| compound | symmetry | system | functional | remark | result |
|---|---|---|---|---|---|
| beta-Ga2O3 | C2/m | N on O's site next to N on O's site | r²SCAN | - | pair binding energy for N_O¹⁺ + N_O²⁺ -> (N_O–N_O)³⁺ (positive if bound) 2.87 eV; pair binding energy for N_O¹⁺ + N_O¹⁺ -> (N_O–N_O)²⁺ (positive if bound) 2.48 eV; pair binding energy for N_O⁰ + N_O⁰ -> (N_O–N_O)⁰ (positive if bound) 1.60 eV; pair binding energy for N_O¹⁻ + N_O¹⁻ -> (N_O–N_O)²⁻ (positive if bound) -0.44 eV |
| alpha-quartz germania | - | N-Y pair (N_O–Y_Ge) | HSE | N_O–Y_Ge can rearrange into a lower defect; Y_Ge can rearrange into a lower defect | pair binding energy for N_O⁰ + Y_Ge⁰ -> (N_O–Y_Ge)⁰ (positive if bound) 1.22 eV; pair binding energy for N_O⁰ + Y_Ge¹⁻ -> (N_O–Y_Ge)¹⁻ (positive if bound) -0.47 eV; pair binding energy for N_O¹⁻ + Y_Ge¹⁻ -> (N_O–Y_Ge)²⁻ (positive if bound) -0.59 eV |
| RuYNaH6 | F-43m | Ru monovacancy (V_Ru) | r2SCAN with HSE06 band edges | - | (0/2+) transition level above the valence band 2.18 eV; (0/2+) transition level below the conduction band 1.77 eV; (2−/0) transition level above the valence band 2.81 eV; (2−/0) transition level below the conduction band 1.13 eV |
| SnSe5 | C2/m | (001) facet, terminated by Se over Se and Se, from the bulk band edges | HSE | - | EA 5.04 eV |
| CaGe4O9 | C2 | native Ge interstitial (Ge_i) | r2SCAN with HSE06 band edges | - | (2+/4+) transition level above the valence band 1.53 eV; (2+/4+) transition level below the conduction band 3.64 eV; (1+/2+) double donor level above the valence band 4.12 eV; (1+/2+) double donor level below the conduction band 1.04 eV |
| LiReO4 | P-1 | (001) surface, ending in 3 O over Li, from the bulk band edges | r²SCAN | - | ionization energy 8.63 eV |
| RhPt4 | I4/m | (110) surface, ending in half a plane of Rh over Pt | r²SCAN | - | outward displacement of the outermost Rh atoms relative to the slab centre -0.27 angstrom |
| Sc2S3 | C2/m | (010) surface, ending in ScS2 over Sc2S2, from the bulk band edges | r²SCAN | - | EA 4.32 eV |
| zinc(II) oxide | - | F-vacancy pair (F_O–V_O) | r²SCAN | - | metastable (2+/3+) triple donor level above the valence band 0.59 eV; metastable (1+/2+) double donor level above the valence band -0.09 eV |
| NdK2P2S7 | P2_1/c | (001) facet, terminated by S over S and K, from the bulk band edges | HSE | 4f levels left out | ionization energy 6.69 eV |
| tetragonal perovskite PTO | - | Cl-on-O substitution (Cl_O), site 1b at 0.5 0.5 0.84 | r2SCAN with HSE06 band edges | further charges may be stable | ZPL energy for hole capture by the 0 charge state 2.60 eV; Franck–Condon relaxation energy on hole trapping by the 0 charge state 0.68 eV; mean phonon energy of the q → q + 1 hole-capture transition with q = 0 84 meV; lower-bound Huang-Rhys factor for capture of a hole by the defect with charge 0 8.1; ΔEb (classical, nonradiative hole capture, q = 0) 1.34 eV; free-to-bound emission peak (radiative hole capture, initial q = 0) 1.91 eV |
| Nb2Se9 | P-1 | neutral Nb monovacancy (V_Nb), site 2i at 0.08 0.14 0.1, Nb-rich | r2SCAN+rVV10 | - | E_f 4.77 eV |